{"compound": "Ti3HfNb2GeSi2", "space_group": "Amm2", "method": "HSE06 hybrid DFT", "theoretical band gap [eV]": 0.00}
{"compound": "Ti2InGe", "space_group": "P4/mmm", "method": "PET-OMAD-S (machine-learned potential)", "remark": "without LO-TO splitting", "highest zone-center phonon frequency [cm-1]": 271}
{"compound": "SiO2", "space_group": "Fd-3m", "system": "+3% uniaxial strain along [111]", "method": "MACE-MPA-0 (machine-learned potential)", "energy relative to the unstrained cell [meV/atom]": 10.11, "uniaxial stress, positive in tension [GPa]": 6.315}
{"compound": "Pb3MgO", "space_group": "Pm-3m", "method": "r2SCAN meta-GGA", "density [g/cm³]": 8.774, "mean distance to the nearest neighbour [Å]": 2.709, "lattice constant a [Å]": 5.004, "mean distance from the Pb site to its 2 nearest neighbours [Å]": 2.502}